| formula | symmetry | case | theory | shortest Er–O bond length, q = +1 [Å] | distance of the Er atom from the lattice site, charge +1 [Å] | shortest Er–O bond length, q = 0 [Å] | distance of the Er atom from the lattice site, charge 0 [Å] | shortest Er–O bond length, q = -1 [Å] | distance of the Er atom from the lattice site, charge -1 [Å] |
|---|---|---|---|---|---|---|---|---|---|
| SnZn2O4 | P4122, No. 91 | Er dopant on a Sn site | DD-RSH-CAM | 2.15 | 0.25 | 2.14 | 0.07 | 2.16 | 0.10 |